First-principles data

amorphous Ga67In18Zn9Al6 oxide by r²SCAN (remark: a learned potential made the glass) => static dielectric constant 11.5
Si₀.₉₅Ca₀.₀₅O₀.₃₈₆N₁.₀₄₃ glass by r²SCAN (remark: a learned potential made the glass) => static dielectric constant 7.74
amorphous Si57N20H16O7 at 2.303 g/cm³ by r²SCAN (remark: a learned potential made the glass) => static dielectric constant 10.7
amorphous Si95Y5 oxide by r²SCAN (remark: a learned potential made the glass) => static dielectric constant 4.43
Ge₃₁As₁₈S₄₁Se₁₀ glass by r²SCAN (remark: a learned potential made the glass) => static dielectric constant 10.7
69.5SiO₂–19.8Al₂O₃–10.8CaO glass (mol%) by r²SCAN (remark: a learned potential made the glass) => static dielectric constant 5.88
amorphous Sn45Zn26In18Ga11 oxide by r²SCAN (remark: a learned potential made the glass) => static dielectric constant 14.7
76SnO₂-24ZrO₂ glass (mol%) by r²SCAN (remark: a learned potential made the glass) => static dielectric constant 17.3